## silver sulphide (Ag2S) (Pn-3m)
HSE06 hybrid DFT results
computed minimum vertical gap between the valence and conduction bands: 2.73 eV
computed Eg^SOC: 2.62 eV
expt.: Ag2S (P21/c): band gap 1.1 eV, band gap 1.0 eV (300 K)

## Be2Si3O8 (C2)
HSE06 hybrid DFT results
computed minimum vertical gap between the valence and conduction bands: 7.65 eV

## NaBeB3O6 (Pna21)
HSE06 hybrid DFT results
computed minimum vertical gap between the valence and conduction bands: 7.20 eV

## BNH2 (Pmma)
HSE06 hybrid DFT results
computed minimum vertical gap between the valence and conduction bands: 4.15 eV

## SiPS (Pbam)
HSE06 hybrid DFT results
computed minimum vertical gap between the valence and conduction bands: 2.07 eV

## V2Mo2O11 (C2/m)
r2SCAN+U results
computed minimum vertical gap between the valence and conduction bands: 1.56 eV

## BiTiTaO6 (Pna21)
HSEsol results
computed minimum vertical gap between the valence and conduction bands: 3.81 eV
computed Eg^SOC: 3.70 eV
crystal density: 8.21 g/cc
E_compound − E_competing phases: 15 meV per atom

## AlRhO3 (P63/mmc)
HSE06 hybrid DFT results
computed minimum vertical gap between the valence and conduction bands: 3.87 eV